Simulation summary

Hg2GeSe (#164) was studied in r2SCAN+rVV10, from the optical spectrum, where its Drude plasma energy ħω_p equals 3.11 eV.